Formula; Space group; Method; rms Fermi velocity [10⁵ m/s]; ħω_p,a [eV]; b-axis plasma energy ħω_p [eV]; ω_p (E ∥ c) [eV]
trinickel tetrasulfide; #227; r²SCAN; 3.56; 2.89; 2.89; 2.89
Hf₄BN₃; #221; r²SCAN; 7.66; 5.72; 5.72; 5.72
Ba₂Ge₃; #63; r²SCAN; 4.44; 2.41; 1.23; 4.76
BaPdSn; Pnma; r²SCAN; 4.84; 2.33; 2.65; 2.34
hexagonal magnesium diboride; -; r²SCAN; 9.22; 7.30; 7.30; 6.77
ScZrPt6; P63/mmc; r²SCAN; 3.68; 3.52; 3.52; 3.75
TaS2; P63/mmc; r²SCAN; 2.49; 2.50; 2.50; 0.95
Sc₂CoGa₈; #123; r²SCAN; 7.06; 5.48; 5.48; 3.55